Computed values

ScP in P-6m2
functional: HSE06
remark: doubtful: it includes the strain energy of another functional's geometry
energy relative to the NiAs-type phase: 239.4 meV per atom

SnTe in Pnma, orthorhombic
functional: OFR2
remark: doubtful: it includes the strain energy of another functional's geometry
energy relative to the NiAs-type phase: -41.49 meV per atom